First-principles data

ZnN2H4Se in P21, Cu substituting for Zn, 1 in 4 / WC (remark: doubtful: it includes the strain energy of another functional's geometry) / substitution energy: 1.79 eV
(100) monoclinic Co1 Fe4 surface in C2/m, 10.5 Å slab / RPBE (remark: doubtful: it includes the strain energy of another functional's geometry) / γ_surf: 2.86 J m-2